Computed values

Compound & System & Functional & Remark & Result \\
\hline
Rh(EtCp)(CO)2 adsorbed on Rh(111) precovered with 10.2 H per nm² & 1.57 nm² surface supercell & RPBE//rev-vdW-DF2 & the same calculation in rev-vdW-DF2 missed its lab check on clean surfaces & adsorption energy ΔE_ads (exothermic negative) -1.09 eV \\
amorphous Ta2O5 with 4.7 OH per nm² & Al atom (in C3H8AlO2; bonded to 2 O, and to 2 O of the surface) of the adsorbed product of the step O-AlMe(OiPr)* + H2O → O-Al(OH)(OiPr)* + CH4 (earlier: AlMe2(OiPr) monomer binds at O-H and loses Me as CH4), coverage 0.79 per nm² & PBEsol ΔSCF on r2SCAN+rVV10 geometries & its lab check passed, but had no case like this; one small patch, and a learned potential made the glass; the surface is metastable, as it has a lower form; its calibration, in a metal, may not carry over; the product may have lower forms & Al 2p3/2 binding energy (referenced to the vacuum level of the adsorbate-free surface, calibrated to one measured line) 78.37 eV \\
H3O⁺-assisted Si–O bond scission by HF in the titanium silicate cluster SiF3-OTi(OH)3 in water & associative route in 1 M pre-associated etchant with 3 extra explicit solvent waters & ωB97M-V/SMD//B3LYP-D4 & this method missed its lab check; the change with temperature is unreliable; the metal has fewer neighbors than in many solids, so may react far more easily than its film; the metal may hold too few waters; forms with a further bridge, which can be much lower, were left out & free energy of activation ΔG_act (80 °C, max. rise from reactants or any prior minimum, even off-path) 32.8 kJ mol⁻¹; lg(k/s⁻¹) per bond from Eyring theory at 80 °C and c(preassociated etchant) = 1 mol/L 8.0 \\
monoclinic P21/c ZrO2 with 6.25% cation-site Ca doping and 3.12% of O sites vacant for charge compensation & epitaxially strained to the (001) plane of the polar phase at +2% biaxial strain, in its own lowest-energy orientation, single Zr30Ca2O62 SQS & r2SCAN+rVV10 & - & mean net Bader charge of Ca 1.57 e; mean net Bader charge of Zr 2.68 e; mean net Bader charge of O -1.35 e \\